{"formula": "Yb₄Cu₂Sn₅", "sg": "Pmmn, orthorhombic", "xc": "r²SCAN", "DOS at the Fermi level [per eV per atom]": 1.01}
{"formula": "Ca₂YMn₃O₉", "sg": "Pnma, orthorhombic", "xc": "r2SCAN+U", "4d-projected electron count per Y site in the occupied bands": 1.1, "centroid of the occupied Y 4d PDOS (EF = 0) [eV]": -4.11, "3d-projected electron count per Mn site in the occupied bands": 4.8, "centroid of the occupied Mn 3d PDOS (EF = 0) [eV]": -4.78, "2p-projected electron count per O site in the occupied bands": 5.1, "centroid of the occupied O 2p PDOS (EF = 0) [eV]": -3.65}